Calculated properties

Formula	Case	Theory	Remark	Calculated Γ-point band gap of the cell at the transition state [eV]
bond-switch-generated a-SiO2 of normal density	reaction Si-O + HCl → Si-Cl + H-O of one molecule with one Si-O bond, single typical site: bond length 1.62 Å, Si under attack with 4 O neighbors, departing O with 2 Si neighbors and a bond angle of 127°	PBE0-D3(BJ) on r²SCAN+rVV10 geometries	the glass is a bond-switching model; the highest of 2 saddles	7.31